DFT results

* LuScIn2N4 [R-3m]: PBEsol formation energy -0.9 eV/atom
* TaTiSi₂C₄ [#156]: MACE-MPA-0 (machine-learned potential) formation energy -0.1 eV/atom
* Ag2ZnSiS4 [I-4]: r2SCAN formation energy -0.6 eV/atom
* CaCd₃ [#221]: PET-OMat-S (machine-learned potential) formation energy -0.2 eV/atom; vs observed: CaCd3 (phase not stated): formation enthalpy -126 kJ/mol
* tantalum arsenide [#189]: PET-OMat-S (machine-learned potential) formation energy 0.1 eV/atom
* MgLaAg₂Hg₂ [#164]: r2SCAN formation energy -0.3 eV/atom
* Li₂AuCuTe₂ [#187]: vdW-DF (remark: doubtful: it includes the strain energy of another functional's geometry) formation energy -0.3 eV/atom
* Cd₂Sc₃InO₈ [#166]: PBEsol formation energy -2.5 eV/atom
* HfCrPt₄ [#47]: PBEsol (remark: not the ground state) formation energy -0.6 eV/atom
* Pb2CdSnTe4 [R3m]: BLYP (remark: doubtful: it relaxed to a cell whose proportions differ from the given one's by over 8%) formation energy -0.4 eV/atom
* MgInZr₈Ag₂ [#139]: PBEsol (remark: doubtful: it relaxed to a cell whose proportions differ from the given one's by over 8%) formation energy -0.1 eV/atom
* LiZnNO₄ [#82]: AM05 formation energy -1.0 eV/atom
* Ba₂CaSeO₆ [#225]: HSE06 formation energy -2.2 eV/atom
* HfZrMo₂Si₂ [#107]: vdW-DF-cx (remark: doubtful: it includes the strain energy of another functional's geometry) formation energy -0.6 eV/atom
* RuAu₃ [#65]: HSE06 formation energy 0.4 eV/atom
* Zr2RuHg [P4/mmm]: PET-MAD-S 1.6 (machine-learned potential) formation energy -0.4 eV/atom
* MoWSe₆ [#12]: r2SCAN+rVV10+SOC formation energy -0.3 eV/atom
* Ti₆PdPb [#200]: HSE06 (remark: doubtful: it includes the strain energy of another functional's geometry) formation energy -0.2 eV/atom
* LuH₂S₂Cl [#11]: LDA (remark: doubtful: it includes the strain energy of another functional's geometry) formation energy -1.3 eV/atom
* Na2SnZrSe2S2 [P2/m]: r2SCAN formation energy -1.3 eV/atom
* YZnGa₂ [#123]: PBEsol formation energy -0.5 eV/atom
* ZnSb₂Se [#160]: r2SCAN+D3(BJ) formation energy -0.3 eV/atom
* Ca2GeS3 [P-3m1]: PBEsol formation energy -1.5 eV/atom
* ZrTiCu₄In₂ [#123]: r2SCAN formation energy -0.2 eV/atom